Computed values

Crystal	Space group	Case	Functional	Remark	Result	measured
ordered Hg0.75Cd0.25Se0.25Te0.75	Pmm2	-	SOGGA	-	bulk modulus 45 GPa	-
zincblende beryllium selenide	-	-2.4% (111) biaxial strain	HSE06	-	volume 16 Å³/atom	-
Mo6B3C	Amm2	-1.5% (001) biaxial strain	LDA	-	volume 11 Å³/atom	-
RbInTe2	I4/mcm	-	PET-OMat-S (machine-learned potential)	-	volume 39 Å³/atom	-
MgZnHfTiN4	P2/m	+2.4% biaxial strain in the (001) plane	PBEsol	without LO-TO splitting	highest zone-center phonon 661 cm-1	-
Bi3AsO4F4	P1	-	SevenNet-0+D3(BJ) (machine-learned potential)	without LO-TO splitting	highest zone-center phonon 684 cm-1	-
Ti4Zn	I4/mmm	-1.2% (100) biaxial strain	r2SCAN+D3(BJ)-ATM	-	density of states within about 0.2 eV of the Fermi level 1.216 states/eV per atom; energy relative to the unstrained cell 3.196 meV/atom; mean in-plane stress, positive in tension -2.377 GPa	-
Mg3AlB8	P6/mmm	-	PBEsol	-	elastic constant C33 319.5 GPa; elastic constant C44 68.12 GPa; Poisson's ratio (Hill average) 0.184; longitudinal speed of sound in a polycrystal 10.97 km/s; transverse speed of sound in a polycrystal 6.825 km/s; elastic Debye temperature 1070 K	-
HgSbP	P3m1	-	LDA	-	formation energy 0.1 eV/atom	-
Sr3S2Se	P-3m1	-	WC	doubtful: it includes the strain energy of another functional's geometry	formation energy -2.2 eV/atom	-
ordered Mg0.5Zn0.5Se	P-4m2	-	MS0	-	energy of mixing from ZnSe and MgSe in the F-43m structure 11.91 meV/atom	-
post-perovskite magnesium metagermanate	-	-	PBEsol	-	lowest optical phonon at the zone centre (negative if imaginary) 121.3 cm⁻¹; mean electronic relative permittivity 4.020; long-wavelength refractive index (mean over directions) 2.005	MgGeO3 (phase not stated): refractive index = 1.759 (at 589 nm, greatest principal value)